First-principles data

## Be17Zr2 (space group R-3m), Y substituting for Zr, 1 in 4
PBEsol results
substitutional energy: 0.96 eV

## tetragonal B1 Co2 Si1 Zr1 (space group I4mm, No. 107), B-site C, substituted fraction x = 1/5
r2SCAN results
substitutional energy: 1.33 eV

## 2H-MoS$_{2}$ (space group P6$_{3}$/mmc, No. 194), Mo-site Pt, substituted fraction x = 1/8
r2SCAN+rVV10 results
substitutional energy: 4.70 eV

## monoclinic Si1 Te2 (space group C2/c, No. 15), Si-site B, substituted fraction x = 1/12
BEEF-vdW results
remark: doubtful: it includes the strain energy of another functional's geometry
substitutional energy: 1.53 eV

## orthorhombic Sr-Pd compound Sr$_{3}$Pd (space group Cmcm, No. 63), Sr-site Ba (14-fold site), substituted fraction x = 1/18
SCAN+rVV10 results
remark: doubtful: it includes the strain energy of another functional's geometry
substitutional energy: 0.07 eV

## trigonal Ag3 C6 K2 N6 Na1 (space group P-31m, No. 162), C-site Si, substituted fraction x = 1/12
r2SCAN results
substitutional energy: 1.67 eV

## V3SiC (space group Cmcm), N substituting for C, 1 in 6
r2SCAN results
substitutional energy: -1.26 eV

## tetragonal lanthanum scandium phosphide (LaScP) (space group I4/mmm, No. 139), Sc-site Y, substituted fraction x = 1/10
r2SCAN results
substitutional energy: 0.37 eV

## La2Pt4NiGa3 (space group C222), Pb substituting for Ga (5-fold site), 1 in 9
rev-vdW-DF2 results
remark: doubtful: it includes the strain energy of another functional's geometry
substitutional energy: 1.82 eV

## orthorhombic C5 Ge2 Si7 (space group Imm2, No. 44), Ge-site Sb, substituted fraction x = 1/4
r2SCAN results
substitutional energy: 0.97 eV

## trigonal Y-Sc-Ru-Bi compound Y$_{3}$Sc$_{3}$RuBi$_{2}$ (space group P31m, No. 157), Bi-site Pb, substituted fraction x = 1/6
SevenNet-0 (machine-learned potential) results
substitutional energy: 0.26 eV

## hexagonal Y-Fe-In compound Y$_{6}$FeIn$_{2}$ (space group P-62m, No. 189), In-site Ga, substituted fraction x = 1/6
HSE06 results
remark: doubtful: it includes the strain energy of another functional's geometry
substitutional energy: 0.01 eV

## tetragonal Ta-Mo compound Ta$_{7}$Mo (space group P4/mmm, No. 123), Mo-site W, substituted fraction x = 1/4
PET-OMat-S (machine-learned potential) results
substitutional energy: 0.13 eV

## trigonal Hf1 Pd3 Se1 Te7 (space group P3m1, No. 156), Te-site P (site 2 of 7), substituted fraction x = 1/21
rVV10 results
substitutional energy: 0.70 eV

## tetragonal Ni6 Sb1 Si1 (space group P4/mmm, No. 123), Sb-site Bi, substituted fraction x = 1/4
HSE06 results
substitutional energy: 1.28 eV

## chalcopyrite AgGaS$_{2}$ (space group I-42d, No. 122), Ag-site Au, substituted fraction x = 1/8
optB88-vdW results
remark: doubtful: it includes the strain energy of another functional's geometry
substitutional energy: 0.77 eV

## beta-SeO$_{2}$, Se-site Cu (site 1 of 2), substituted fraction x = 1/16
PET-OMat-S+D3(BJ) (machine-learned potential) results
remark: doubtful: the cell's symmetry or starting geometry may have kept it from a lower structure
substitutional energy: 3.33 eV

## Hf2Se3Te (space group P3m1), As substituting for Te (site 1 of 2), 1 in 8
MACE-MPA-0 (machine-learned potential) results
remark: doubtful: it includes the strain energy of another functional's geometry
substitutional energy: 0.98 eV

## YZr4N4 (space group I4/m), O substituting for N, 1 in 16
SOGGA11 results
remark: doubtful: it includes the strain energy of another functional's geometry
substitutional energy: -0.89 eV

## orthorhombic Cu1 Sb1 Te1 (space group Pnma, No. 62), Cu-site Zn, substituted fraction x = 1/8
r2SCAN+rVV10 results
remark: doubtful: it includes the strain energy of another functional's geometry
substitutional energy: 0.06 eV

## trigonal Ag-Al compound AgAl$_{5}$ (space group P-3m1, No. 164), Al-site Si (site 1 of 3), substituted fraction x = 1/20
MACE-MPA-0 (machine-learned potential) results
substitutional energy: 0.47 eV

## L12 Mn3Ge (space group Pm-3m), Fe substituting for Mn, 1 in 24
SevenNet-l3i5 (machine-learned potential) results
substitutional energy: -0.11 eV

## Ba2MgGa4Al3 (space group C222), In substituting for Ga (site 3 of 3), 1 in 12
PET-OMat-S (machine-learned potential) results
substitutional energy: 0.22 eV

## monoclinic scandium rhodium nickel silicide (ScRhNiSi$_{3}$) (space group C2/m, No. 12), Si-site Sn (3-fold site), substituted fraction x = 1/24
PBEsol results
substitutional energy: 0.89 eV

## orthorhombic Nb-Al compound Nb$_{4}$Al$_{3}$ (space group Cmmm, No. 65), Al-site Zn, substituted fraction x = 1/12
HSE06 results
substitutional energy: 0.29 eV

## orthorhombic CaTiO3 (space group Pnma), Lu substituting for Ca, 1 in 8
LDA results
remark: doubtful: it includes the strain energy of another functional's geometry
substitutional energy: -0.75 eV

## skippenite (Bi2Se2Te) (space group R-3m), Cd substituting for Bi, 1 in 14
PET-OMat-S+D3(BJ) (machine-learned potential) results
substitutional energy: 0.14 eV

## ScCo (space group Pm-3m), Al substituting for Co, 1 in 16
LDA results
remark: doubtful: it includes the strain energy of another functional's geometry
substitutional energy: 0.84 eV

## trigonal zirconium titanium tin selenide (ZrTiSn$_{2}$Se$_{8}$) (space group P3m1, No. 156), Sn-site Pb (site 2 of 2), substituted fraction x = 1/6
r2SCAN+D3(BJ) results
substitutional energy: 1.09 eV

## monoclinic strontium calcium lead telluride (SrCaPb$_{2}$Te$_{4}$) (space group P2/m, No. 10), Pb-site Sn (site 1 of 2), substituted fraction x = 1/8
r2SCAN results
substitutional energy: 0.65 eV

## UOS (space group P4/nmm), As substituting for S, 1 in 8
PBEsol results
substitutional energy: 1.85 eV

## orthorhombic Cd1 Cl2 S1 Sn1 (space group Cmcm, No. 63), Cl-site Se, substituted fraction x = 1/12
r2SCAN+rVV10 results
substitutional energy: 2.26 eV